Si–Si bond breaking by F⁻ attack on Si(OH)₃-Si(SiH₃)₃ in water (cluster model for Si), 1 M etchant, 3 more waters treated explicitly, associative channel | PBE0-D3(BJ)/SMD//B3LYP-D4 (remark: this method missed its lab check) | maximum Gibbs energy rise from the reactants or any minimum to a later transition state at 25 °C: 47.3 kJ/mol | common logarithm of the transition-state theory (TST) rate per bond per second in 1 molar etchant at 25 °C: 4.5
OH⁻-mediated Ge–Si bond scission in the SiGe model cluster GeH₂(SiH₃)-SiH₃ in water, 4 extra explicit H2O, [etchant] = 1 M, direct route, no adduct | ωB97M-V/C-PCM//B3LYP-D4 (remark: this method missed its lab check; ωB97M-V's barriers for Ge and SiGe are far above those from measured etch rates) | maximum Gibbs energy rise from the reactants or any minimum to a later transition state at 25 °C: 120.6 kJ/mol | common logarithm of the transition-state theory (TST) rate per bond per second in 1 molar etchant at 25 °C: -8.3
H₃PO₄-assisted hydrolysis of the Si–O bond in SiH₃-OH in water, 1 M etchant, 3 more waters treated explicitly, associative channel | PBE0-D3(BJ)/SMD//B3LYP-D4 (remark: this method missed its lab check) | maximum Gibbs energy rise from the reactants or any minimum to a later transition state at 25 °C: 53.5 kJ/mol | common logarithm of the transition-state theory (TST) rate per bond per second in 1 molar etchant at 25 °C: 3.4
F⁻-induced Si–O bond scission in the SiO₂ model cluster SiF₃-OSi(OH)₃ in water, 1 M etchant, 2 more waters treated explicitly, associative channel | ωB97M-V/SMD//B3LYP-D4 (remark: this method missed its lab check) | maximum Gibbs energy rise from the reactants or any minimum to a later transition state at 25 °C: 46.2 kJ/mol | common logarithm of the transition-state theory (TST) rate per bond per second in 1 molar etchant at 25 °C: 4.7
aqueous In(OH)₂(H₂O)-OIn(OH)₂(H₂O) + H₂SO₄ reaction (In–O cleavage, In₂O₃ cluster model), via initial addition of the incoming ligand to the metal, 1 M etchant as a preformed complex, 3 added explicit waters | ωB97M-V/C-PCM//B3LYP-D4 (remark: this method missed its lab check; the metal has fewer neighbors than in many solids, so may react far more easily than its film; the metal may hold too few waters; ωB97M-V's barriers on metals are below measured ones; forms with a further bridge, which can be much lower, were left out) | maximum Gibbs energy rise from the reactants or any minimum to a later transition state at 25 °C: 50.9 kJ/mol | per-bond log10 TST rate (rate in s⁻¹) for 1 M preassociated etchant at T = 25 °C: 3.9
Si–Si oxidation reaction between the HO₂⁻ anion and the SiH(SiH₃)₂–SiH₃ molecular cluster model of silicon in water, +1 explicit H2O, [etchant] = 1 M, multi-step oxidation mechanism | ωB97M-V/SMD//B3LYP-D4 (remark: this method missed its lab check; with so few waters the barrier may be far off) | maximum Gibbs energy rise from the reactants or any minimum to a later transition state at 25 °C: 29.6 kJ/mol | common logarithm of the transition-state theory (TST) rate per bond per second in 1 molar etchant at 25 °C: 7.6 | common logarithm of the per-bond second-order rate constant k2 in L mol⁻¹ s⁻¹ (Eyring theory, 25 °C, infinite dilution): 7.6
the aqueous oxidation of the Si-Si bond of SiH2(SiH3)-SiH3 (a cluster model of silicon) by HO2⁻, 1 further explicit water, etchant at 1 mol/L, an alternative to the lowest path found, multistep oxidation | LC-ωPBE-D3(BJ)/SMD//B3LYP-D4 (remark: this method missed its lab check; with so few waters the barrier may be far off) | maximum Gibbs energy rise from the reactants or any minimum to a later transition state at 25 °C: 75.3 kJ/mol
aqueous oxidation of the Si-Si bond of Si(OH)3-SiH2BH3⁻ (a cluster model of boron-doped silicon) by H2O2, 3 additional explicit water molecules, 1 M etchant, stepwise oxidation, alternative to the lowest pathway found | LC-ωPBE-D3(BJ)/SMD//B3LYP-D4 (remark: this method missed its lab check) | maximum Gibbs energy rise from the reactants or any minimum to a later transition state at 25 °C: 142.8 kJ/mol